Ir in place of one Co atom 4.3 Å below the Co/Si-terminated CoSi(100) surface | RPBE on rescaled rev-vdW-DF2 geometries (remark: the same calculation in rev-vdW-DF2 missed its lab check on pure metals; the clean slab may be magnetic) | energy to replace one cobalt atom with iridium, using solid iridium and ferromagnetic solid cobalt as reservoirs: 0.18 eV
B substituted at the Ti position in non-crystalline Ti38B25N37, arithmetic mean over sites | RPBE on r2SCAN geometries (remark: not checked against measurements; a learned potential made the glass) | E_sub with μ_B and μ_Ti set to the bulk elements: 2.89 eV
substitutional Rh atom in the top layer of Cu(110) | rev-vdW-DF2 (remark: this method missed its lab check on pure metals) | energy to replace one copper atom with rhodium using the elemental solids as reservoirs: 0.66 eV | E_segr from a like site at 3.7 Å depth to this site (negative if exothermic): 0.71 eV
substitutional Rh replacing one Si atom at a depth of 0.3 Å beneath the Si-terminated C49-TiSi2(021) surface, a<c<b cell choice | RPBE on rescaled rev-vdW-DF2 geometries (remark: the same calculation in rev-vdW-DF2 missed its lab check on pure metals; the real surface would probably be partly covered by its own adatoms) | energy to replace one silicon atom with rhodium using the elemental solids as reservoirs: -0.34 eV | E_segr from a like site at 5.1 Å depth to this site (negative if exothermic): -0.30 eV
Ga on Nb's site in amorphous Ni60Nb40, mean over sites | r2SCAN meta-GGA (remark: not checked against measurements; a learned potential made the glass; only 2 sites gave a value) | E_sub with μ_Ga and μ_Nb set to the bulk elements: -0.28 eV
Rh substituting for one Si atom at a depth of 0.3 Å in Ni/Si-terminated NiSi(111), off-site relaxation of Rh, indices for a cell with b < a < c | RPBE on rescaled rev-vdW-DF2 geometries (remark: the same calculation in rev-vdW-DF2 missed its lab check on pure metals; a host atom moved far off its site) | energy to replace one silicon atom with rhodium using the elemental solids as reservoirs: 0.49 eV | E_segr from a like site at 4.9 Å depth to this site (negative if exothermic): -1.01 eV
one Ta dopant atom occupying a lattice site in the surface plane of FM Ni(100) | BEEF-vdW on rescaled rev-vdW-DF2 geometries (remark: the same calculation in rev-vdW-DF2 missed its lab check on pure metals) | energy to replace one nickel atom with tantalum, using solid tantalum and ferromagnetic solid nickel as reservoirs: -0.47 eV | E_segr from a like site at 5.2 Å depth to this site (negative if exothermic): 0.44 eV
Nb substituted at the Ru position in non-crystalline Ru46W28N26, arithmetic mean over sites | PBEsol on r2SCAN geometries (remark: not checked against measurements; a learned potential made the glass; only 2 sites gave a value) | E_sub with μ_Nb and μ_Ru set to the bulk elements: -1.24 eV
H_Ta in TaSi2(10-12) (Si-terminated, site depth 3.3 Å), H relaxed to one side of the vacancy, including the energy of vacancy formation | BEEF-vdW on rescaled rev-vdW-DF2 geometries (remark: the same calculation in rev-vdW-DF2 missed its lab check on pure metals) | E_subst(H_Ta) relative to ½ H2(g) and Ta(s): 3.65 eV | E_segr from a like site at 4.2 Å depth to this site (negative if exothermic): -0.63 eV
single Si_Ti antisite 0.8 Å beneath the mixed Si/Ti-terminated (210) surface of TiSi, cell axes ordered b < c < a | r2SCAN+rVV10 on rescaled rev-vdW-DF2 geometries (remark: the same calculation in rev-vdW-DF2 missed its lab check on pure metals) | energy to replace one titanium atom with silicon using the elemental solids as reservoirs: 3.14 eV | E_segr from a like site at 5.1 Å depth to this site (negative if exothermic): -1.17 eV
Rh in place of one Ti atom 3.8 Å below the Si/Ti-terminated Ti5Si3(0001) surface | BEEF-vdW on rescaled rev-vdW-DF2 geometries (remark: the same calculation in rev-vdW-DF2 missed its lab check on pure metals) | energy to replace one titanium atom with rhodium using the elemental solids as reservoirs: -0.20 eV
Ga on Ta's site in amorphous Ir45Ta55, mean over sites | r2SCAN meta-GGA (remark: not checked against measurements; a learned potential made the glass; only 2 sites gave a value) | E_sub with μ_Ga and μ_Ta set to the bulk elements: -0.12 eV
Hf substituted at the W position in non-crystalline Ru46W28N26, arithmetic mean over sites | PBEsol on r2SCAN geometries (remark: not checked against measurements; a learned potential made the glass; only 2 sites gave a value) | E_sub with μ_Hf and μ_W set to the bulk elements: -1.83 eV
Sn substituting for one Ru atom at a depth of 4.2 Å in Al/Ru-terminated RuAl(110) | rev-vdW-DF2 (remark: this method missed its lab check on pure metals) | ΔE_sub for host + α-Sn(s) → Sn-substituted host + Ru(s): 1.39 eV
Cu on one N site 4.8 Å below the N-terminated ε-TaN(10-11) surface | rev-vdW-DF2 (remark: this method missed its lab check on pure metals) | substitution energy of Cu for N, Cu from solid Cu, N returned to gaseous NH3 minus 3/2 H2: 6.69 eV
Pd in place of one Co atom 3.8 Å below the Si-terminated CoSi2(111) surface | r2SCAN+rVV10 on rescaled rev-vdW-DF2 geometries (remark: the same calculation in rev-vdW-DF2 missed its lab check on pure metals; the thin clean slab is slightly more stable with its upper planes slid) | energy to replace one cobalt atom with palladium, using solid palladium and ferromagnetic solid cobalt as reservoirs: 0.53 eV
W substituting for one Al atom in the outermost atomic layer of Al-terminated NiAl(100) | RPBE on rescaled rev-vdW-DF2 geometries (remark: the same calculation in rev-vdW-DF2 missed its lab check on pure metals; the clean slab may be magnetic) | energy to replace one aluminum atom with tungsten using the elemental solids as reservoirs: 2.57 eV
Hf substituted at the W position in non-crystalline W64B20N16, arithmetic mean over sites | r2SCAN meta-GGA (remark: not checked against measurements; a learned potential made the glass) | E_sub with μ_Hf and μ_W set to the bulk elements: -0.64 eV
Mg substituted at the W position in non-crystalline W64B20N16, arithmetic mean over sites | RPBE on r2SCAN geometries (remark: not checked against measurements; a learned potential made the glass) | E_sub with μ_Mg and μ_W set to the bulk elements: 0.84 eV
Zn on Zr's site in amorphous Cu50Zr50, mean over sites | PBEsol on r2SCAN geometries (remark: not checked against measurements; a learned potential made the glass; only 1 site gave a value) | E_sub with μ_Zn and μ_Zr set to the bulk elements: 0.09 eV
Bi substituted at the Ti position in non-crystalline Ti42Si8N50, arithmetic mean over sites | RPBE on r2SCAN geometries (remark: not checked against measurements; a learned potential made the glass) | E_sub with μ_Bi and μ_Ti set to the bulk elements: 4.88 eV
Ag substituted at the Pd position in non-crystalline Pd80Si20, arithmetic mean over sites | RPBE on r2SCAN geometries (remark: not checked against measurements; a learned potential made the glass) | E_sub with μ_Ag and μ_Pd set to the bulk elements: 0.58 eV
Pd substituted at the Zr position in non-crystalline Ni50Zr50, arithmetic mean over sites | RPBE on r2SCAN geometries (remark: not checked against measurements; a learned potential made the glass; only 2 sites gave a value) | E_sub with μ_Pd and μ_Zr set to the bulk elements: -0.54 eV
Pd substituted at the Ta position in non-crystalline Ta40W35Si25, arithmetic mean over sites | PBEsol on r2SCAN geometries (remark: not checked against measurements; a learned potential made the glass; only 2 sites gave a value) | E_sub with μ_Pd and μ_Ta set to the bulk elements: 0.12 eV
iridium substituting for a single silicon atom 3.5 Å beneath the nickel-terminated (100) surface of delta-Ni2Si, indexed with b < a < c | BEEF-vdW on rescaled rev-vdW-DF2 geometries (remark: the same calculation in rev-vdW-DF2 missed its lab check on pure metals; the clean slab may be magnetic) | energy to replace one silicon atom with iridium using the elemental solids as reservoirs: 2.70 eV
Ru_Mo defect at a depth of 2.3 Å in Mo/Si-terminated tetragonal MoSi2(110) | RPBE on rescaled rev-vdW-DF2 geometries (remark: the same calculation in rev-vdW-DF2 missed its lab check on pure metals) | energy to replace one molybdenum atom with ruthenium using the elemental solids as reservoirs: 0.15 eV | E_segr from a like site at 4.6 Å depth to this site (negative if exothermic): -0.22 eV
B substituted at the Ta position in non-crystalline TaC, arithmetic mean over sites | RPBE on r2SCAN geometries (remark: not checked against measurements; a learned potential made the glass) | E_sub with μ_B and μ_Ta set to the bulk elements: 2.74 eV
Ir antisite (Al site, 2.2 Å below the surface) in Al/Ir-terminated IrAl(110) | RPBE on rescaled rev-vdW-DF2 geometries (remark: the same calculation in rev-vdW-DF2 missed its lab check on pure metals) | energy to replace one aluminum atom with iridium using the elemental solids as reservoirs: 3.38 eV | E_segr from a like site at 4.4 Å depth to this site (negative if exothermic): -0.50 eV
Pd on W's site in amorphous WSi2, mean over sites | RPBE on r2SCAN geometries (remark: not checked against measurements; a learned potential made the glass) | E_sub with μ_Pd and μ_W set to the bulk elements: -0.05 eV
one N atom replacing one Sc atom 2.6 Å under the Sc-terminated (010) face of ScSi, cell axes ordered c < a < b, N displaced from the lattice site after relaxation | RPBE on rescaled rev-vdW-DF2 geometries (remark: the same calculation in rev-vdW-DF2 missed its lab check on pure metals) | energy change on replacing one scandium atom with nitrogen drawn from gaseous NH3 less 3/2 H2, the removed atom going to solid scandium: 3.62 eV
P substituted at the Nb position in non-crystalline NbN, arithmetic mean over sites | r2SCAN meta-GGA (remark: not checked against measurements; a learned potential made the glass) | E_sub with μ_P and μ_Nb set to the bulk elements: 2.74 eV
Al/Co-terminated CoAl(110) with one Al atom 2.1 Å below the surface replaced by Ir | RPBE on rescaled rev-vdW-DF2 geometries (remark: the same calculation in rev-vdW-DF2 missed its lab check on pure metals; magnetic, but relaxed without spin) | energy to replace one aluminum atom with iridium using the elemental solids as reservoirs: 1.82 eV | E_segr from a like site at 4.1 Å depth to this site (negative if exothermic): -0.34 eV